Calculated properties

| crystal | symmetry | theory | result |
|---|---|---|---|
| Mn2Os(CN)6 | P-31m | r2SCAN | maximum spin moment within an atomic sphere 4.23 μB |
| HfTl$_{2}$I$_{2}$Br$_{4}$ | C2/m | r²SCAN+rVV10 | electric field gradient V$_{zz}$ at Tl 3.29 ×10²¹ V/m²; asymmetry parameter of the electric field gradient at Tl 0.81; electric field gradient V$_{zz}$ at Hf 11.8 ×10²¹ V/m²; asymmetry parameter of the electric field gradient at Hf 0.14; abs(C$_{Q}$) for Hf 964 MHz; highest Hf NQR frequency 206 MHz |